Computed values

With LAK on r2SCAN geometries, we obtain for an O atom (neighbours Ga at 1.82 Å (which has 3 O), Zn at 1.95 Å (4 O), In at 2.18 Å (6 O); 2.9 Å from the defect) at interstitial H (charge -1; as H on metal; nearest metals Ga at 1.6 Å, Ga at 2.3 Å, In at 2.5 Å, Ga at 3.0 Å and Ga at 3.2 Å) in amorphous InGaZnO4 (cooled at 270 K/ps) (remark: such values missed their lab check; a learned potential made the glass; usually not the lowest form at this charge) a C_Q (e²qQ/h) of ¹⁷O of 5.87 MHz and an asymmetry parameter η of the electric field gradient tensor of 0.31.